melt-quenched amorphous InGaZnO4 (quench rate 270 K/ps), O atom (bonded to 1 In and 2 Ga; 3.05 Å from the defect) at interstitial H (charge -1; as a hydroxyl; nearest metals In at 2.6 Å, In at 2.7 Å, Ga at 2.8 Å, In at 2.8 Å and In at 3.0 Å) by r2SCAN meta-GGA (remark: not checked against measurements; a learned potential made the glass; metals trap two of the electrons, and in HSE06 such forms are almost never as stable as charge +1; includes a lasting rearrangement of the glass; without the cell's charged background, about 0.2 eV higher per unit of positive charge; with the core hole its sign may differ) → initial-state O 1s core-level shift (CLS) from the mean O binding energy in the defect-free film 0.62 eV, initial-state ΔBE(O 1s) vs. the same atom without the defect -0.05 eV
a-In–Ga–Zn–O with cation ratio In:Ga:Zn = 2:2:1, O atom (bonded to 1 In, 1 Ga and 2 Zn; 3.15 Å from the defect) at interstitial H (charge +1; as a hydroxyl; nearest metals Ga at 2.3 Å, Zn at 2.5 Å, Zn at 2.9 Å, In at 3.0 Å and In at 3.1 Å) by r2SCAN meta-GGA (remark: not checked against measurements; a learned potential made the glass; without the cell's charged background, about 0.2 eV higher per unit of positive charge; with the core hole its sign may differ) → initial-state O 1s core-level shift (CLS) from the mean O binding energy in the defect-free film 0.23 eV, initial-state ΔBE(O 1s) vs. the same atom without the defect -0.20 eV
a-In–Ga–Zn–O with cation ratio In:Ga:Zn = 1:1:4, O atom (bonded to 3 Zn; 1.90 Å from the defect) at interstitial H (charge +1; as a hydroxyl; nearest metals Zn at 2.3 Å, Zn at 2.4 Å, Zn at 2.4 Å, Zn at 2.6 Å and Zn at 2.7 Å) by r2SCAN meta-GGA (remark: not checked against measurements; a learned potential made the glass; includes a lasting rearrangement of the glass; without the cell's charged background, about 0.2 eV higher per unit of positive charge; with the core hole its sign may differ) → initial-state O 1s core-level shift (CLS) from the mean O binding energy in the defect-free film -0.69 eV, initial-state ΔBE(O 1s) vs. the same atom without the defect -0.21 eV
a-In–Ga–Zn–O with cation ratio In:Ga:Zn = 4:2:3, O atom (bonded to 2 In and 2 Zn; 3.67 Å from the defect) at an O vacancy (charge 0; the missing O was bonded to 3 In and 1 Zn; nearest metals In at 1.8 Å, Zn at 1.8 Å, In at 2.5 Å, In at 3.1 Å and Zn at 3.6 Å) by r2SCAN meta-GGA (remark: not checked against measurements; a learned potential made the glass; with the core hole its sign may differ) → initial-state O 1s core-level shift (CLS) from the mean O binding energy in the defect-free film 0.11 eV, initial-state ΔBE(O 1s) vs. the same atom without the defect -0.04 eV
a-Ga-Zn-O (cation ratio Ga:Zn = 2:1), O atom (bonded to 2 Ga and 1 Zn; 3.31 Å from the defect) at an O vacancy holding two H (charge 0; as two H on metals; the missing O was bonded to 3 Ga; nearest metals Ga at 1.9 Å, Ga at 2.0 Å, Ga at 2.4 Å, Ga at 3.3 Å and Ga at 3.4 Å) by r2SCAN meta-GGA (remark: not checked against measurements; a learned potential made the glass; with the core hole its sign may differ) → initial-state O 1s core-level shift (CLS) from the mean O binding energy in the defect-free film -0.59 eV, initial-state ΔBE(O 1s) vs. the same atom without the defect -0.06 eV
amorphous In-Ga oxide (In:Ga = 1:2), O atom (bonded to 1 In and 2 Ga; 3.62 Å from the defect) at interstitial H (charge -1; as H on metal; nearest metals In at 1.8 Å, Ga at 2.1 Å, Ga at 3.1 Å, Ga at 3.4 Å and Ga at 3.7 Å) by r2SCAN meta-GGA (remark: not checked against measurements; a learned potential made the glass; usually not the lowest form at this charge; without the cell's charged background, about 0.2 eV higher per unit of positive charge; with the core hole its sign may differ) → initial-state O 1s core-level shift (CLS) from the mean O binding energy in the defect-free film 0.47 eV, initial-state ΔBE(O 1s) vs. the same atom without the defect -0.26 eV
a-In–Ga–Zn–O with cation ratio In:Ga:Zn = 1:1:2, O atom (neighbours Zn at 1.96 Å (which has 4 O), Zn at 2.07 Å (4 O), In at 2.08 Å (5 O), In at 2.15 Å (5 O); 2.89 Å from the defect) at interstitial H (charge -1; as H on metal; nearest metals Ga at 1.6 Å, Zn at 2.1 Å, Zn at 3.0 Å, In at 3.2 Å and Zn at 3.3 Å) by r2SCAN meta-GGA (remark: not checked against measurements; a learned potential made the glass; usually not the lowest form at this charge; includes a lasting rearrangement of the glass; without the cell's charged background, about 0.2 eV higher per unit of positive charge; with the core hole its sign may differ) → initial-state O 1s core-level shift (CLS) from the mean O binding energy in the defect-free film 0.22 eV, initial-state ΔBE(O 1s) vs. the same atom without the defect 0.43 eV
a-In–Ga–Zn–O with cation ratio In:Ga:Zn = 1:4:1, O atom (bonded to 3 Ga; 2.81 Å from the defect) at interstitial H (charge -1; as a hydroxyl; nearest metals Ga at 2.4 Å, Ga at 2.4 Å, Ga at 2.4 Å, Ga at 2.5 Å and Ga at 2.8 Å) by r2SCAN meta-GGA (remark: not checked against measurements; a learned potential made the glass; it may ionize in a larger cell; metals trap two of the electrons, and in HSE06 such forms are almost never as stable as charge +1; without the cell's charged background, about 0.2 eV higher per unit of positive charge; with the core hole its sign may differ) → initial-state O 1s core-level shift (CLS) from the mean O binding energy in the defect-free film -0.15 eV, initial-state ΔBE(O 1s) vs. the same atom without the defect 0.03 eV
amorphous In-Ga-Zn oxide (In:Ga:Zn = 10:1:1), O atom (neighbours In at 2.14 Å (which has 5 O), In at 2.17 Å (5 O), In at 2.22 Å (5 O), In at 2.31 Å (6 O); 2.76 Å from the defect) at an O vacancy holding one H (charge +1; as H on metal; the missing O was bonded to 2 In and 1 Ga; nearest metals Ga at 2.0 Å, In at 2.4 Å, In at 2.7 Å, In at 3.1 Å and In at 3.3 Å) by r2SCAN meta-GGA (remark: not checked against measurements; a learned potential made the glass; without the cell's charged background, about 0.2 eV higher per unit of positive charge; with the core hole its sign may differ) → initial-state O 1s core-level shift (CLS) from the mean O binding energy in the defect-free film 0.34 eV, initial-state ΔBE(O 1s) vs. the same atom without the defect 0.32 eV
a-In-Zn-O (cation ratio In:Zn = 1:2), O atom (bonded to 1 In and 3 Zn; 3.29 Å from the defect) at interstitial H (charge +1; as a hydroxyl; nearest metals Zn at 2.3 Å, Zn at 2.4 Å, In at 2.4 Å, Zn at 2.4 Å and In at 2.8 Å) by r2SCAN meta-GGA (remark: not checked against measurements; a learned potential made the glass; without the cell's charged background, about 0.2 eV higher per unit of positive charge; with the core hole its sign may differ) → initial-state O 1s core-level shift (CLS) from the mean O binding energy in the defect-free film -0.16 eV, initial-state ΔBE(O 1s) vs. the same atom without the defect 0.04 eV
a-In-Ga-O (cation ratio In:Ga = 1:1), O atom (bonded to 1 In and 2 Ga; 2.62 Å from the defect) at interstitial H (charge -1; as a hydroxyl; nearest metals Ga at 2.5 Å, Ga at 2.5 Å, Ga at 2.5 Å, In at 2.5 Å and Ga at 3.1 Å) by r2SCAN meta-GGA (remark: not checked against measurements; a learned potential made the glass; metals trap two of the electrons, and in HSE06 such forms are almost never as stable as charge +1; includes a lasting rearrangement of the glass; without the cell's charged background, about 0.2 eV higher per unit of positive charge; with the core hole its sign may differ) → initial-state O 1s core-level shift (CLS) from the mean O binding energy in the defect-free film -0.22 eV, initial-state ΔBE(O 1s) vs. the same atom without the defect -0.25 eV
a-In–Ga–Zn–O with cation ratio In:Ga:Zn = 4:1:1, O atom (bonded to 1 In, 1 Ga and 1 Zn; 2.52 Å from the defect) at interstitial H (charge -1; as H on metal; nearest metals In at 1.9 Å, Zn at 2.0 Å, In at 2.0 Å, Ga at 3.2 Å and In at 3.5 Å) by r2SCAN meta-GGA (remark: not checked against measurements; a learned potential made the glass; usually not the lowest form at this charge; without the cell's charged background, about 0.2 eV higher per unit of positive charge; with the core hole its sign may differ) → initial-state O 1s core-level shift (CLS) from the mean O binding energy in the defect-free film -0.24 eV, initial-state ΔBE(O 1s) vs. the same atom without the defect -0.28 eV